At the HSE06 + one-dimensional multiphonon theory level, a zinc substitutional on aluminum neighboring hydrogen at an interstitial site in AlN (total magnetic moment 1 μB for q = +1 and 0 μB for q = 0) (remark: other routes probably dominate; such values missed their lab check badly, and real capture can be far faster) shows a direct multiphonon hole capture cross-section at 300 K, charge state 0 of 4.4e-18 cm², a direct multiphonon hole capture cross-section at 150 K, charge state 0 of 3.8e-18 cm², a direct multiphonon hole capture cross-section at 450 K, charge state 0 of 5.4e-18 cm², a hole trapping coefficient at 300 K via direct multiphonon emission, trap charge state 0 prior to capture of 4.1e-11 cm³/s and a thermal activation energy of σ$_p$ near 300 K, hole capture by the defect in charge state 0 of 0.01 eV.
According to HSE06 on r2SCAN+rVV10 geometries, N,Cl-codoped polar orthorhombic ZrO$_2$ (Pca2_1) with N on 3.12% and Cl on 3.12% of the anion sites (uniform P → −P switching, polar ↔ spacer layer conversion, unstressed Zr$_{32}$O$_{60}$N$_2$Cl$_2$ cell) (remark: not checked against measurements) has a polarization switching barrier of 59.0 meV per formula unit.
According to r2SCAN+rVV10, a gain peak (mostly the umbrella of CH3 bonded to Si) in the infrared difference spectrum (after less before, reacting groups only, field normal to the surface, 20 cm-1 line width) of the step O-H* + SiMe3(NMe2) → O-SiMe3* + HNMe2 on α-cristobalite SiO$_2$(101) with OSi(CH3)3 and OH surface densities of 2.4 and 2.4 nm⁻², respectively (cell covering 1.6 square nanometres) (remark: such values missed their lab check in r2SCAN+rVV10; one of several forms of this termination; the product may have lower forms) has a harmonic frequency of 1263 1/cm.
At the r2SCAN level, an O atom (bonded to 3 In; 3.81 Å from the defect) at two interstitial H from a split H2 (charge 0; as one H on metal and a hydroxyl; the metals nearest to either H are In at 1.8 Å, Zn at 2.3 Å, Zn at 2.4 Å, In at 2.8 Å and In at 2.8 Å) in amorphous In-Zn oxide (In:Zn = 5:1) (remark: such values missed their lab check; a learned potential made the glass) shows a C_Q(¹⁷O) of 5.47 MHz and a quadrupolar asymmetry parameter η$_Q$ of 0.40.
At the ωB97M-V//ωB97X-D3(BJ) level, the gas-phase protolysis TaHF4 + H2 → TaH2F3 + HF (remark: this method missed its lab check on transition metals' reaction enthalpies) shows a heat of reaction ΔH at 298 K of 174.6 kJ mol⁻¹, a reaction Gibbs free energy (T = 100 °C, p = 1 bar) of 166.1 kJ mol⁻¹, a reaction Gibbs free energy (T = 200 °C, p = 1 bar) of 164.1 kJ mol⁻¹, a reaction Gibbs free energy (T = 300 °C, p = 1 bar) of 162.3 kJ mol⁻¹ and a reaction Gibbs free energy (T = 400 °C, p = 1 bar) of 160.6 kJ mol⁻¹.
According to RPBE ΔSCF on r2SCAN+rVV10 geometries, a Cl atom (in Cl4Ta; bonded to Ta, and to 2 Ta of the surface; one of 2 alike) of the adsorbed product of the step TaCl5 → TaCl4* + Cl* on bare Ta(110) (coverage 0.81 per nm²) (remark: its lab check passed, but had no case like this; the product may have lower forms) has a Cl 2p3/2 core-level binding energy relative to E$_F$ (calibrated against one experimental peak) of 199.71 eV.
According to r2SCAN + Landauer transport, the bcc W Σ3 (111)[1$\bar{1}$0] symmetric tilt GB with Cl at the boundary (at interstitial sites, 1.44 atoms nm⁻² of solute) (remark: this method missed its lab check on pure metals' clean boundaries; may not be converged) has a change in specific resistance relative to the clean grain boundary of -0.23 fΩ m², a Sharvin-corrected specific resistance of 1.24 fΩ m², a mean reflection coefficient for electrons of 51.3 % and an area-normalized Landauer conductance of 0.4123 ×10¹⁵ S/m².
According to r2SCAN, the In atom at the Σ3 twist boundary on the (110) plane of bcc Mo (areal solute density 1/0.84 nm⁻²) (remark: only its sign was checked against measurements) has a ΔW$_{sep}$ per solute atom (Rice-Wang), solute at the most stable site of either fracture surface, negative for embrittlement of -2.05 eV and a solute-induced change in work of separation, with the solute at its most stable site on either fracture surface of -0.39 J/m2.